monoclinic Al2O3 (100)/tetragonal TiAl (001) junction by r2SCAN+rVV10 (remark: this method missed its lab check) → static εzz of the film (z along the normal) 8.10
amorphous SiO2/largely crystalline HfO2 with an oxide layer of 50% Ba and 50% Ca by r2SCAN with HSE06's opening (remark: a learned potential made the glass) → computed VBM-to-CBM gap of the slab 4.837 eV
trigonal GeO2 (10-10)/WS2 monolayer junction by r2SCAN+rVV10 (remark: an idealized interface; this method failed its lab check) → ion-clamped inverse interfacial capacitance Ci⁻¹ 9.1 m²/F, excess equivalent oxide thickness Δteq at fixed ionic positions 3.1 Å
HfSiO4 covered by largely disordered Mo3Ca, interfacial oxygen 4.5 nm⁻² by r2SCAN with HSE06 band edges (remark: a learned potential made the glass; doubtful) → p-type Schottky barrier 4.987 eV
Cmcm Pd3Te2(010) on P4/mmm CoPt(100) by r2SCAN+rVV10 → work of separation W_sep 2.79 J m⁻², shortest interfacial contact distance 2.69 Å, work function difference (Pd3Te2 minus CoPt) 0.15 eV
P63/mmc TiSe(10-10) on Fm-3m MgO(100) by r2SCAN+rVV10 (remark: this method failed a lab check: work of separation) → work of separation W_sep 0.38 J m⁻²
monoclinic HfO2 (10-1) covered by tetragonal K2PtCl4 (201) by r2SCAN+rVV10 with HSE06 band edges → valence band discontinuity ΔEv (positive if higher in K2PtCl4) 0.89 eV, conduction band discontinuity ΔEc (positive if higher in K2PtCl4) -1.70 eV
Fd-3m SrPd2(100) on Fm-3m BaO(100) by r2SCAN+rVV10 with HSE06 band edges (remark: this method failed a lab check: a barrier's change between two metals on one substrate) → n-type Schottky barrier 0.45 eV, p-type Schottky barrier 2.77 eV
TiN(001) on Si2N2O(010) (sinoite structure) by r2SCAN+rVV10 with HSE06 band edges → n-type Schottky barrier 3.84 eV
WSi2N4 on MoTeSe by r2SCAN+rVV10 with HSE06 band edges (remark: this method failed a lab check: barrier for holes) → valence band discontinuity ΔEv (positive if higher in MoTeSe) -0.054 eV
orthorhombic NiSb2 (010)/orthorhombic CaSc2O4 (001) junction by r2SCAN+rVV10 (remark: this method failed a lab check: work of separation) → work of separation W_sep 0.78 J m⁻²
YCu2 on ZnO(000-1) by r²SCAN → interfacial energy -2.82 J m⁻²
Pmmn Ag3Sn(100) on Im-3m Mo(110) by r2SCAN+rVV10 → work of separation W_sep 3.15 J m⁻², shortest interfacial contact distance 2.82 Å, work function difference (Ag3Sn minus Mo) -0.12 eV
cubic TlCl (110)/cubic MgO (100) junction by r2SCAN+rVV10 → work of separation W_sep 0.45 J m⁻², shortest interfacial contact distance 2.76 Å, interface dipole 0.01 eV
cubic MgAl2O4 (111)/monoclinic ScAl3N4 (010) [wurtzite (11-20)] junction by r2SCAN+rVV10 → work of separation W_sep 2.53 J m⁻², shortest interfacial contact distance 1.76 Å, interface dipole -1.59 eV
rhombohedral NaErS2 (10-14) covered by cubic YPtSb (110) by r2SCAN+rVV10 with HSE06 band edges (remark: 4f levels left out) → valence band discontinuity ΔEv (positive if higher in YPtSb) 2.67 eV, conduction band discontinuity ΔEc (positive if higher in YPtSb) 0.17 eV